Computed values

*C2H5 → *C2H4 + *H over Ru(10-15)
functional: r²SCAN+rVV10//rev-vdW-DF2
remark: the same calculation in rev-vdW-DF2 missed its lab check
barrier height from the adsorbed reactant to the transition state: 0.10 eV

the reaction Mo(Cp)* → Mo* + (Cp)* on Mo(110) precovered with 10.7 O per nm², 1.12 nm² cell
functional: optB88-vdW//rev-vdW-DF2
remark: the same calculation in rev-vdW-DF2 missed its lab check on clean surfaces' barriers; the layer has a lower arrangement that the search missed; the saddle has no imaginary mode on a rigid slab; the layer rearranges into a higher form than its reference, and a lower one may exist; DFT didn't follow the whole path
barrier height from the adsorbed reactant to the transition state: 2.87 eV